{"compound": "ZnPbGeO4", "space_group": "Pmc2_1", "method": "HSE06", "wavenumber of the lowest-lying optical phonon at the Brillouin zone centre (negative if imaginary) [cm-1]": 32.76}
{"compound": "ordered NaIn0.5Ga0.5Se2", "space_group": "I-4", "system": "at p = 1.5 GPa", "method": "r2SCAN", "wavenumber of the lowest-lying optical phonon at the Brillouin zone centre (negative if imaginary) [cm-1]": 53.81}
{"compound": "CaAlSnH", "space_group": "P3m1", "method": "LDA", "wavenumber of the lowest-lying optical phonon at the Brillouin zone centre (negative if imaginary) [cm-1]": 135.1}
{"compound": "Mg2CdSc6In3", "space_group": "C2/m", "system": "(100) plane strained biaxially by +1.2%", "method": "r2SCAN", "wavenumber of the lowest-lying optical phonon at the Brillouin zone centre (negative if imaginary) [cm-1]": 52.84}
{"compound": "ordered ZnGeP1.5Sb0.5", "space_group": "C2", "system": "uniaxial [010] strain of -3.6%, laterally clamped", "method": "r2SCAN", "wavenumber of the lowest-lying optical phonon at the Brillouin zone centre (negative if imaginary) [cm-1]": 79.29}
{"compound": "Hg2Al", "space_group": "P63mc", "method": "MACE-MPA-0 (machine-learned potential)", "wavenumber of the lowest-lying optical phonon at the Brillouin zone centre (negative if imaginary) [cm-1]": 42.36}
{"compound": "HfSeH2", "space_group": "R-3m", "system": "(0001) plane strained biaxially by -3%", "method": "HSE06+D3", "wavenumber of the lowest-lying optical phonon at the Brillouin zone centre (negative if imaginary) [cm-1]": 49.98}
{"compound": "HfIr", "space_group": "Pmma", "method": "PBEsol", "wavenumber of the lowest-lying optical phonon at the Brillouin zone centre (negative if imaginary) [cm-1]": 45.75}